WSTe (R3m, no. 160), (0001)-plane biaxial strain: +2% / rev-vdW-DF2 / E$_{strain}$ 11.13 meV/atom / mean biaxial stress (tension positive) 3.901 GPa
TaNbW2Mo8 (P-1), +2.4% biaxial strain in the (100) plane, other dimensions held / hybrid DFT (HSE06) / calculated band gap E$_{g}$ 0.00 eV
Ba2CuAuO4 (P4/mmm), -3% biaxial strain in the (100) plane / DFT-PBEsol (remark: without LO-TO splitting) / maximum zone-center phonon frequency (no LO-TO splitting) 682 cm⁻¹
Sr$_{2}$Ge$_{4}$Sb$_{3}$As (Cm, no. 8) / DFT (r2SCAN) / formation energy per atom -0.35 eV per atom
ScPdIn$_{5}$ (P4/mmm, no. 123) / PBEsol+DMFT / largest persistent d-electron local moment in the paramagnet 0.011 μB / largest instantaneous d-shell moment m$_{inst}$ 0.699 μB / effective mass enhancement 1.003
Mg$_{2}$Cd$_{2}$ZnS$_{5}$ (Cm, no. 8) / hybrid DFT (HSE06) / cell volume per atom 23.2 Å³/atom
Sr3In2O5Se (P4/mmm), on the lattice of Ba3In2O5Se / DFT (r2SCAN) / frequency of the lowest Γ-point optical mode (negative values denote imaginary frequencies) -90.08 cm⁻¹
Na$_{2}$TeF$_{6}$ (P$\bar{3}$1m, no. 162) / DFT-PBEsol / shear modulus (VRH average) 19.19 GPa / Young's modulus E in the Hill approximation 49.53 GPa / C$_{11}$ 58.75 GPa / C$_{12}$ 25.12 GPa / C$_{13}$ 32.78 GPa